Simulation summary

When Ba2CdThTe5 (space group Cmc21, No. 36) is calculated with r2SCAN+rVV10, the calculated minimum vertical band gap in the presence of SOC is 1.05 eV.
We ran r2SCAN+rVV10 on Cs6I3Br2F (space group C2/m, No. 12) and found that its calculated minimum vertical band gap in the presence of SOC is 3.99 eV.
We ran r2SCAN+rVV10 on K2Pb2Te2S (space group C2/m, No. 12) and found that its calculated minimum vertical band gap in the presence of SOC is 0.88 eV.
When GaSbS3 (space group P21/c, No. 14) is calculated with r2SCAN+rVV10, the calculated minimum vertical band gap in the presence of SOC is 2.17 eV.
When CsBiSnCl6 (space group P312, No. 149) is calculated with r2SCAN+rVV10, the calculated minimum vertical band gap in the presence of SOC is 2.39 eV.
When RaSiO3 (space group P212121, No. 19) is calculated with r2SCAN, the calculated minimum vertical band gap in the presence of SOC is 4.89 eV.
When Mg2GaTaN4 (space group Pmn21, No. 31) is calculated with r2SCAN, the calculated minimum vertical band gap in the presence of SOC is 3.67 eV.
We ran r2SCAN+rVV10 on CsAu2PS4 (space group I222, No. 23) and found that its calculated minimum vertical band gap in the presence of SOC is 1.95 eV.